DFT results

A Si atom (in Cl4Si2; bonded to 3 Cl and Si) of reacted Si2Cl6 (split into Cl4Si2 (on O) and 2 × Cl (on Hf)) on hydroxyl-terminated monoclinic HfO2 (-111) (terminal OH: 2.3 nm⁻², bridging OH: 2.3 nm⁻², H2O: 2.3 nm⁻²) (0.76 nm⁻² coverage) was studied in r2SCAN+rVV10 (remark: other products may be lower), where its d_min(Si–Cl) equals 2.04 Å, its Si-Cl bond length (max) equals 2.08 Å, its silicon–silicon bond length equals 2.37 Å and its height above the topmost non-hydrogen atom of the adsorbate-free surface equals 1.7 Å.